Computed values

Task: estimate the r²SCAN result for the (2-1-13) facet of C$_{12}$Ta$_{5}$Ti$_{10}$ [P31m, no. 157].
Answer: surface energy 2.10 J m-2

Task: estimate the the Bethe-Salpeter equation (on r2SCAN's bands) result for BaF$_{6}$Pb$_{2}$ [P-62m, no. 189].
Answer: E$_{b}$^BSE (lowest singlet exciton) 0.583 eV, energy separation from S$_{1}$ to the first bright excitonic state 0.000 meV, splitting between the lowest singlet and the first non-dark singlet 0.000 meV, total oscillator strength density of the lowest-lying bright exciton 1.92 per nm³ and polarization-maximized oscillator strength of the lowest bright excitonic transition 5.8 per nm³

Task: estimate the r²SCAN result for the (1-21) facet of HfMg$_{2}$N$_{6}$Zr$_{3}$ [P-1, no. 2].
Answer: surface energy 1.46 J m-2

Task: estimate the ensemble Monte Carlo (on r2SCAN's valleys corrected by HSE06) result for AgGaS$_{2}$ [Pmc2$_{1}$, no. 26] (bands: hse06, direction: fastest, kelvin: 300, field: 100, length: 50).
Answer: transient electron drift velocity averaged over the initial 50 nm at 100 kV/cm 2.51 10⁷ cm/s and Monte Carlo electron mobility along the field 610 cm2/V·s

Task: estimate the r²SCAN result for Cu6ZnAl [Fm-3m].
Answer: E$_{form}$ -0.13 eV atom⁻¹

Q: What does PBE0, of the electrons alone, at long wavelengths give for CaFe2O4-type BaLa$_{2}$O$_{4}$?
A: The refractive index n is 1.987 and the optical birefringence is 0.039.

Task: estimate the r2SCAN+rVV10 result for Ga$_{3}$Sb$_{4}$V [P-43m, no. 215].
Answer: V/N 28.8 Å³ per atom

Task: estimate the G0W0@r2SCAN result for AlB2-type B$_{2}$Hf [P6/mmm, no. 191].
Answer: G0W0 quasiparticle lifetime of electrons 2 eV above the Fermi level 32.7 fs, hot-electron inelastic mean free path at 2 eV calculated with G0W0 30.0 nm and hot-electron inelastic mean free path at 5 eV calculated with G0W0 4.0 nm

Q: What does r²SCAN give for GaAsHBr [P3m1]?
A: The theoretical Kane parameter E$_{p}$ for the transition across the lowest direct bandgap is 9.47 eV.

Q: What does r2SCAN+U give for BaCuNd$_{2}$O$_{5}$ [Pnma, no. 62]?
A: The bulk modulus B is 121 GPa.

Task: estimate the r2SCAN+rVV10 result for the (011) facet of AlAs$_{4}$Ga$_{7}$Sb$_{4}$ [Pm, no. 6].
Answer: surface energy 0.89 J m-2

Task: estimate the r2SCAN+rVV10 result for As$_{4}$Ga$_{2}$MgSi [I2$_{1}$2$_{1}$2$_{1}$, no. 24].
Answer: crystal density 4.47 g/cm³ and atomization energy per atom 3.51 eV atom⁻¹

Task: estimate the Boltzmann equation in PET-MAD, on a structure that the potential relaxed and DFT didn't result for zinc-blende GaN [F-43m] (temperature: 300).
Answer: off-diagonal share of the lattice thermal conductivity at 300 K in an MLIP-based BTE calculation 0.98 %, relative contribution of four-phonon processes to the scattering of heat-carrying modes at 300 K, from the Boltzmann transport equation with a machine-learned potential 6.6 %, phonon mean free path at 50% cumulative lattice thermal conductivity at 300 K (BTE, machine-learning potential) 264.0 nm, MLIP lattice thermal conductivity in the a direction at 300 K from the phonon BTE 219.91 W m⁻¹ K⁻¹, MLIP-based phonon thermal conductivity in the b direction at 300 K from Boltzmann transport theory 219.91 W m⁻¹ K⁻¹ and lattice thermal conductivity along the c axis at 300 K (BTE, MLIP) 219.91 W m⁻¹ K⁻¹
When GaN (P63mc) is measured, the thermal conductivity is 2 W/(cm K) (single crystal, 1e+18 carriers per cm³, in the basal plane, 298 K, n-type, laser flash). When GaN (wurtzite, P63mc) is measured, the thermal conductivity is 225 W/(m K) (along c, low defect density, natural isotopes).

Task: estimate the HSE06 result for Fe3Ga2Si3 [P-1].
Answer: theoretical bandgap energy 0.33 eV

Task: estimate the isotropic Eliashberg theory in r2SCAN result for Ga$_{5}$GeNi$_{3}$ [P3m1, no. 156] (spin-orbit: if heavy).
Answer: T$_{c}$ (isotropic Migdal–Eliashberg) 0.3 K

Q: What does r²SCAN give for Cs$_{2}$GeSn [P-42c, no. 112]?
A: The V/N is 45.1 Å³ per atom.

Task: estimate the r2SCAN+U result for Fe$_{8}$O$_{9}$ [P-1, no. 2].
Answer: crystal density 5.47 g/cm³ and energy relative to competing phases 46 meV per atom

Q: What does r²SCAN give for BeN$_{2}$W [P6$_{3}$mc, no. 186]?
A: The bulk modulus B is 307 GPa.

Q: What does r2SCAN+rVV10 give for BiGa$_{2}$Sb [I-42d, no. 122]?
A: The V/N is 29.9 Å³ per atom.

Task: estimate the r2SCAN+U result for Cu$_{3}$Ga$_{2}$O$_{6}$V [Cmcm, no. 63].
Answer: bulk modulus B 168 GPa

Q: What does strained cells' levels (r2SCAN, without spin-orbit coupling) give for BaBeSiSe4 [Ama2] (temperature: 300, bands: hse06, carriers: holes, doping: 19)?
A: The hole deformation potential is 1.5 eV.

Task: estimate the r²SCAN result for AsLi$_{2}$Rh$_{3}$ [P4/nmm, no. 129].
Answer: theoretical bandgap energy 0.00 eV

Task: estimate the r2SCAN+rVV10 result for GaGe$_{3}$Os$_{4}$ [R3, no. 146].
Answer: shear elastic modulus 80 GPa and E 215 GPa

Task: estimate the HSE06 result for K3Bi3Ti4V2O18 [P2].
Answer: theoretical minimum direct band gap 3.53 eV